Q: What does r2SCAN give for Pt5Ti4Sc (#123)?
A: The Neel temperature is 143 K.

Task: estimate the r2SCAN result for the 193Ir Mössbauer resonance in CdIrLa (#63).
Answer: quadrupole splitting (QS) at the Ir site 4.11 mm/s, zz component of the Ir electric-field-gradient tensor in its principal axis system 24.2 ×10²¹ V/m² and asymmetry parameter η of the Ir EFG tensor 0.80

Task: estimate the r2SCAN+rVV10 result for Eu2RbCl6 (#162).
Answer: Cl quadrupolar coupling constant C_Q (absolute value) 4.93 MHz and highest Cl NQR frequency 2.50 MHz

Q: What does r2SCAN give for the 197Au Mössbauer resonance in Sn2AuPt (#164)?
A: The quadrupole splitting (QS) at the Au site is -2.33 mm/s, the zz component of the Au electric-field-gradient tensor in its principal axis system is -22.0 ×10²¹ V/m² and the asymmetry parameter η of the Au EFG tensor is 0.00.